[harmonic transition-state theory on rev-vdW-DF2] reaction IrCp(CO)2* → Ir(cyclo[CCHCHCHCH])(CO)2* + H* on Ir(211) precovered with 7.7 O per nm², 1.82 nm² surface supercell (remark: this method missed its lab check on clean surfaces' barriers; may be too fast, as any rise to the separated fragments isn't counted; further bonds break past the saddle): log10 of the reactive sticking probability at 300 °C, assuming no blocking by the layer = 0.0